Calculated properties

Q: What does r²SCAN give for the (100) surface of Ba4GeO (Cmcm)?
A: The work function is 2.17 eV.

Q: What does PBEsol give for MgPt4Sn (#139)?
A: The shear modulus is 34 GPa and the Young's modulus is 89 GPa.